First-principles data

(110)-oriented TiHf<sub>4</sub>C<sub>5</sub> surface (I4/m), terminated by HfC over TiC
functional: r2SCAN meta-GGA
work function: 3.69 eV

(001)-oriented Au<sub>2</sub>Cs<sub>3</sub>Br<sub>11</sub> surface (P2<sub>1</sub>/c), terminated by Br over Br and AuBr
functional: r²SCAN+rVV10
calculated gap at face: 1.44 eV

(010)-oriented Ag<sub>2</sub>SrSiSe<sub>4</sub> surface (I222), terminated by 2 Se over SrAg<sub>2</sub>Si
functional: r²SCAN+rVV10
surface energy: 0.40 J/m²

Nb<sub>3</sub>SBr<sub>7</sub> (P3m1), Se replacing Br (SeBr), site 3d at 0.83 0.17 0.73
functional: r²SCAN+rVV10 with HSE06 band edges
emission width at 300 K (hole capture at charge -1): 0.26 eV

(001)-oriented Au<sub>2</sub>BaGeSe<sub>4</sub> surface (I222), terminated by AuSe<sub>2</sub> over BaGe, from the bulk band edges
functional: r²SCAN+rVV10
ionization potential: 4.91 eV

(001)-oriented Zn<sub>4</sub>P<sub>6</sub>S<sub>18</sub> surface (C2/m), terminated by 3 S over 2 S
functional: r²SCAN+rVV10
outer atoms move out from slab middle (S): 0.05 Å

MgCN2 (R-3m), self-trapped electron
functional: r2SCAN meta-GGA
trapping energy: 0.82 eV
level below conduction band: 3.19 eV
distortion energy: 2.37 eV

(001)-oriented Sn<sub>2</sub>RbBr<sub>5</sub> surface (I4/mcm), terminated by half a layer of Rb over 2 Br, from the bulk band edges
functional: HSE06 hybrid DFT
ionization potential: 5.36 eV

(001)-oriented double perovskite WMnCa<sub>2</sub>O<sub>6</sub> surface, terminated by O over 2 Ca, from the bulk band edges
functional: r²SCAN+U
ionization potential: 3.62 eV

RuSiP<sub>3</sub>O<sub>11</sub> (R-3c), neutral Ru monovacancy (VRu), Ru-rich
functional: r2SCAN meta-GGA
unrelaxed formation energy: 6.55 eV
change of net moment: 0.1 μB

Sr2ScGaS5 (Cmc21), Ga vacancy
functional: r²SCAN with HSE06 band edges
transition level above valence band (+3/+2): 0.23 eV
transition level below conduction band (+3/+2): 2.71 eV
transition level above valence band (+2/+1): 0.36 eV
transition level below conduction band (+2/+1): 2.57 eV
transition level above valence band (+1/-1): 1.25 eV
transition level below conduction band (+1/-1): 1.68 eV

tungsten diselenide (P6<sub>3</sub>/mmc), migration of the He interstitial, bulk 2H, q = 0
functional: HSE06 hybrid DFT
migration barrier (within the (0 0 1) plane): 0.83 eV

clinobarylite (Be<sub>2</sub>BaSi<sub>2</sub>O<sub>7</sub>), O monovacancy (VO), site 4b at 0.13 0.73 0.86, in the growth that favours it most
functional: r²SCAN with HSE06 band edges
remark: further charges may be stable
formation energy with Fermi level in mid gap: 1.40 eV

Zn<sub>x</sub>Ni<sub>1−x</sub>O (x = 0.938) (P6<sub>3</sub>mc), random mixed crystal
functional: HSE06 hybrid DFT
calculated band gap: 2.15 eV

SrAl2Si2 (P-3m1), (10-10) surface, ending in half a plane of Sr over AlSi
functional: r2SCAN meta-GGA
tensile surface stress averaged over directions: 0.2 N/m

CoCrSi (Pnma), neutral Co monovacancy (VCo), Co-rich
functional: r2SCAN meta-GGA
defect formation energy: 2.19 eV